Calculated properties

r²SCAN+rVV10 predicts that monoclinic (P21/c) Hf0.5Zr0.5O2 with Tm on 6.25% of the cation sites and compensating vacancies on 1.56% of the O sites (stress-free, one quasi-random Hf15Zr15Tm2O63 cell) (remark: not checked against measurements) has a K_VRH of 191 GPa and a Hill-averaged shear modulus of 93 GPa. DFT (PBEsol) predicts that polar orthorhombic (Pca21) ZrO2 with Na on 6.25% of the cation sites and compensating vacancies on 4.69% of the O sites (stress-free, one quasi-random Zr30Na2O61 cell) (remark: not checked against measurements) has a K_VRH of 186 GPa and a Hill-averaged shear modulus of 83 GPa. r²SCAN+rVV10 predicts that cation–anion codoped Pca2₁ Hf0.5Zr0.5O2 (Sc on 6.25% of cation sites, H on 3.12% of anion sites) (fully relaxed, single Hf15Zr15Sc2O62H2 SQS) (remark: not checked against measurements) has a K_VRH of 216 GPa and a Hill-averaged shear modulus of 111 GPa. HSE06 hybrid DFT predicts that polar orthorhombic (Pca21) HfO2 with C on 3.12% of the anion sites and compensating vacancies on 3.12% of the O sites (stress-free, Hf32C2O60 cell) (remark: not checked against measurements) has a K_VRH of 219 GPa and a Hill-averaged shear modulus of 110 GPa. r²SCAN+rVV10 predicts that monoclinic (P21/c) Hf0.5Zr0.5O2 with Ba on 3.12% of the cation sites and W on 3.12% of the cation sites (stress-free, one quasi-random Hf15Zr15BaWO64 cell) (remark: not checked against measurements) has a K_VRH of 161 GPa and a Hill-averaged shear modulus of 93 GPa. r²SCAN+rVV10 predicts that tantalum and nitrogen co-doped monoclinic Hf0.5Zr0.5O2 (P21/c) with cation-site and anion-site dopant fractions of 12.5% and 6.25% respectively (fully relaxed, single Hf14Zr14Ta4O60N4 SQS) (remark: not checked against measurements) has a K_VRH of 207 GPa and a Hill-averaged shear modulus of 102 GPa. r²SCAN+rVV10 gives HfO2 (orthorhombic, Pca21, polar) with 1.56% of the anions replaced by S (Hf32O63S cell at its equilibrium lattice parameters) (remark: not checked against measurements) a K_VRH of 224 GPa and a Hill-averaged shear modulus of 117 GPa. HSE06 hybrid DFT gives vacancy-compensated Ba-doped Pca2₁ Hf0.25Zr0.75O2, Ba on 3.12% of cation sites and vacancies on 1.56% of O sites (fully relaxed, single Zr24Hf7BaO63 SQS) (remark: not checked against measurements) a K_VRH of 195 GPa and a Hill-averaged shear modulus of 102 GPa.